Ga3AlP4 (space group P-43m), chromium on the gallium site, alloy with an ordered atomic arrangement
functional: HSE06
nearest-neighbor Cr-P distance (charge state +1): 2.33 Å
distance of the Cr atom from the lattice site, charge +1: 0.01 Å
nearest-neighbor Cr-P distance (charge state 0): 2.36 Å
distance of the Cr atom from the lattice site, charge 0: 0.12 Å
nearest-neighbor Cr-P distance (charge state -1): 2.41 Å
distance of the Cr atom from the lattice site, charge -1: 0.01 Å